DFT results

SrZn<sub>2</sub>AlGe (strontium zinc aluminum germanide) (space group Imm2) / DFT (r2SCAN) / volume-normalized absorption cross section of a small nanosphere in water (400–700 nm): 10 μm²/μm³ / volume-normalized absorption cross section of a small nanosphere in water (700–1350 nm): 7.3 μm²/μm³
CaPt2InSn (space group P21/m) / DFT (r2SCAN) / volume-normalized absorption cross section of a small nanosphere in water (400–700 nm): 27 μm²/μm³ / volume-normalized absorption cross section of a small nanosphere in water (700–1350 nm): 4.4 μm²/μm³
LaZn2 (space group Fd-3m) / DFT (r2SCAN) / volume-normalized absorption cross section of a small nanosphere in water (400–700 nm): 15 μm²/μm³ / volume-normalized absorption cross section of a small nanosphere in water (700–1350 nm): 3.5 μm²/μm³
intermetallic ErPt<sub>4</sub>In (space group F-43m) / DFT (r2SCAN) / volume-normalized absorption cross section of a small nanosphere in water (400–700 nm): 12 μm²/μm³ / volume-normalized absorption cross section of a small nanosphere in water (700–1350 nm): 4.7 μm²/μm³